Simulation summary

- Cl dopant at the O site of amorphous Ga-Zn-O with cation ratio Ga:Zn = 5:1, at an O site with original Ga–O bond lengths of 1.85, 1.85 and 1.89 Å: DD-PBE0 (remark: a learned potential made the glass; not checked against measurements; one site in one model; a lower form of another sort isn't counted) Fermi level, counted upwards from the conduction band minimum, at which the ion takes two electrons and parts into a neutral O vacancy and a distant ion (charge +1) -1.17 eV
- F on O's site in amorphous In-Ga-Zn oxide (In:Ga:Zn = 3:1:2), mean over sites: HISS (remark: a learned potential made the glass; not checked against measurements; the sites that gave a value needn't be typical; some of the neutral vacancies are shallow in r2SCAN, and may ionise in a larger cell) Fermi level, counted upwards from the conduction band minimum, at which the ion takes two electrons and parts into a neutral O vacancy and a distant ion (charge +1) 0.30 eV
- substitutional F at the O site in a-InGaZnO with In:Ga:Zn = 1:2:1, site: O, original bonds: O–Ga 1.85 Å, O–Ga 1.86 Å, O–In 2.22 Å: HISS (remark: a learned potential made the glass; not checked against measurements; one site in one model) Fermi level, counted upwards from the conduction band minimum, at which the ion takes two electrons and parts into a neutral O vacancy and a distant ion (charge +1) 0.48 eV
- Cl on O's site in amorphous In-Ga oxide (In:Ga = 1:1), at an O site originally bonded to Ga at 2.02 Å, In at 2.09 Å, In at 2.17 Å, In at 2.33 Å: HISS (remark: a learned potential made the glass; not checked against measurements; one site in one model) Fermi level, counted upwards from the conduction band minimum, at which the ion takes two electrons and parts into a neutral O vacancy and a distant ion (charge +1) -0.26 eV